compound	case	theory	remark	energy of sublimation in the static-lattice approximation [kJ mol⁻¹]	ΔH_sub(298 K) [kJ mol⁻¹]	DFT-D4 dispersion term in the electronic sublimation energy [kJ mol⁻¹]
sublimation Cu3(C5HF6N2)3(s) → Cu3(C5HF6N2)3(g) (C5HF6N2 has SMILES FC(F)(F)c1cc(C(F)(F)F)[n-]n1)	molecular crystal, space group P-1, Z = 2 in the primitive cell	r²SCAN-D4//rev-vdW-DF2	the same calculation in rev-vdW-DF2 missed its lab check on differences between like compounds	166.7	161.8	104.0